Calculated properties

## monoclinic ScTiNb2C3N [P21/m, no. 11], (001)-oriented surface
RPBE results
oxygen adsorption energy calculated with the RPBE functional: 1.10 eV

## triclinic CuO [P-1, no. 2]
r2SCAN+U+rVV10 results
ΔEf: -0.80 eV per atom
experiment: CuO (monoclinic, C2/c): formation enthalpy = -155.2 kJ/mol (298 K)

## tetragonal Nb5Ge3
r²SCAN results
volumetric mass density: 8.43 g/cm^3
energy relative to the most stable decomposition products: -39 meV per atom
cohesive energy: 6.01 eV per atom
DOS(EF): 0.41 per eV per atom
experiment: density = 8.55 g/cm³ (W5Si3 type, X-ray density)

## trigonal Sc5Zr5N4 [P-3m1, no. 164]
PBEsol results
volumetric mass density: 5.42 g/cm^3
energy relative to the most stable decomposition products: 32 meV per atom
DOS(EF): 0.51 per eV per atom

## C2SF6 [P21/m]
DD-r2SCANH results
computed electronic band gap: 9.66 eV

## orthorhombic Y3Zr2Sn2Sb [Cmcm, no. 63]
r²SCAN results
ΔEf: -0.86 eV per atom

## Zr4TiC5 [R-3m]
r²SCAN results
net magnetization: 0.00 Bohr magnetons per atom

## rhombohedral Nb3Fe3Si2 [R-3m, no. 166]
r²SCAN results
site magnetic moment (max.): 2.40 μB
net magnetization: 0.70 T
absolute value of the spin polarization at EF: 16 %
magnetic energy difference ΔE = E_other − EFM (lowest-energy other order): 12 meV per magnetic atom